Task: estimate the r²SCAN+rVV10 result for LiCa2BiSe4 (P2/m).
Answer: Bi 6s orbital occupancy per atom 2.0, bismuth 6s band centre (filled states only, valence band top at zero) -9.99 eV, Bi 6p orbital occupancy per atom 2.2, Se 4p orbital occupancy per atom 5.1 and selenium 4p band centre (filled states only, valence band top at zero) -1.60 eV